Ge1 Hf1 Rh1 (space group Pnma, orthorhombic) was studied in DFT (r2SCAN), where its number of electrons in occupied 5d states per Hf atom equals 3.0, its occupied Hf 5d band center relative to the Fermi level equals -2.65 eV, its number of electrons in occupied 4d states per Rh atom equals 8.3, its occupied Rh 4d band center relative to the Fermi level equals -3.07 eV, its number of electrons in occupied 4s states per Ge atom equals 1.3 and its occupied Ge 4s band center relative to the Fermi level equals -9.73 eV.
Cu1 S4 Sb1 Tl2 (space group I4̄, tetragonal) was studied in r2SCAN+rVV10, where its effective mass of electrons equals 0.62 m₀.
Within r2SCAN+rVV10, NpSbTe (space group P4/nmm) is found to have a number of electrons in occupied 6d states per Np atom of 2.3, a number of electrons in occupied 5f states per Np atom of 4.2, an occupied Np 5f band center relative to the Fermi level of -0.72 eV, a number of electrons in occupied 5s states per Sb atom of 1.6, an occupied Sb 5s band center relative to the Fermi level of -9.16 eV and a number of electrons in occupied 5p states per Sb atom of 3.3.
Within r2SCAN+rVV10, Ag2 La5 N2 (space group Ima2, orthorhombic) is found to have a NN La–N separation of 2.32 Å and a NN La–Ag separation of 3.09 Å.